Calculated properties

Calculations on the initial uptake of (1,3-cyclohexadiene)(p-cymene)ruthenium with no inhibitor on TiN(111) with a full O layer on the sites of the next N layer and one third of the O terminated by H, versus amorphous SiO<sub>2</sub> (4.1 OH/nm²) (precursor at 10 Pa) with transition-state theory on r2SCAN+rVV10 (no better than guessing on published processes) (remark: this method missed its lab check on sticking probabilities; first steps on ideal surfaces, not a film's selectivity; one patch of a glass that a learned potential made; the limits are for a further step that takes 1 s or no time; the slab has a lower form; this approach missed its lab check on selectivity; uptake on SiO2 may be too low) yield a lower bound on log10 of the oxidized TiN:SiO<sub>2</sub> uptake-rate ratio at 150 °C of -9.5, a lower bound on log10 of the oxidized TiN:SiO<sub>2</sub> uptake-rate ratio at 250 °C of -9.0, a lower bound on log10 of the oxidized TiN:SiO<sub>2</sub> uptake-rate ratio at 350 °C of -7.2, a log10(r<sub>ox</sub>-TiN/r_SiO<sub>2</sub>) upper bound (150 °C) of 7.1, a log10(r<sub>ox</sub>-TiN/r_SiO<sub>2</sub>) upper bound (250 °C) of 5.1 and a log10(r<sub>ox</sub>-TiN/r_SiO<sub>2</sub>) upper bound (350 °C) of 6.7.